Calculated properties

Q: What does ωB97X give for tetragonal ZrHfGe2O8 [I-4m2] (-1.5% equibiaxial strain in (100))?
A: The calculated band gap Eg is 11.76 eV.